Calculated properties

## scotlandite (PbSO3), (010) face, 8.0 Å film
DFT-PBEsol results
E_vac − E_VBM: 6.02 eV

## GaInAsSb (space group P3m1), (11-20) face, 4.4 Å film
DFT-PBEsol results
E_vac − E_VBM: 5.17 eV

## Bi4Sb2Te9, neutral Bi-on-Sb antisite in a sheet, 30-atom cell
DFT-r2SCAN results
E_vac − E_VBM: 5.39 eV

## SnSb2S2Te2, neutral S-on-Te antisite (next to 3 Sb) in a sheet, under -0.5% of biaxial strain in its plane, 28-atom cell
DFT-PBEsol results
remark: doubtful
E_vac − E_VBM: 4.66 eV

## β-Si3N4 (space group P63/m), (0001) surface, 5.8 Å film
DFT-PBEsol results
E_vac − E_VBM: 6.23 eV

## SnTiSr2O6 (space group I4/m), (100) face, 8.5 Å film
DFT-PBE results
E_vac − E_VBM: 6.08 eV

## sinoite (Si2N2O), (110) face, 14.0 Å film
DFT (LDA) results
E_vac − E_VBM: 6.96 eV

## ordered Ga0.5Al0.5P (space group P-4m2), (100) face, 13.4 Å film
HSE06@PBE results
E_vac − E_VBM: 5.96 eV

## ordered Hf0.5Ti0.5O2 (space group Pmn21), (100) face, 5.9 Å film
DFT-PBEsol results
E_vac − E_VBM: 7.60 eV

## ordered Ge0.5Si0.5O2 (space group P21/c), (010) face, 8.7 Å film
DFT-PBE results
E_vac − E_VBM: 8.37 eV

## alpha-quartz SiO2, (0001) face, 5.4 Å film
DFT-PBEsol results
E_vac − E_VBM: 8.27 eV
experiment: SiO2 (amorphous): ionisation energy 9.4 eV

## ordered Hf0.5Zr0.5S2 (space group C2/m), 2D sheet, 3 layers
r²SCAN+rVV10 results
E_vac − E_VBM: 6.74 eV

## ordered Cd0.5Zn0.5Te (space group P3m1), (11-20) face, 9.0 Å film
DFT-PBE results
E_vac − E_VBM: 5.40 eV

## ordered Ga0.5Al0.5Sb (space group R3m), (11-20) face, 8.8 Å film
PBE+D3(BJ) results
E_vac − E_VBM: 4.69 eV

## Al2CS (space group R3m), (11-20) surface, 6.9 Å film
DFT-r2SCAN results
E_vac − E_VBM: 4.99 eV

## ordered InSe0.5S0.5 (space group P63mc), 2D sheet, 2 layers
DFT (LDA) results
remark: doubtful
E_vac − E_VBM: 6.21 eV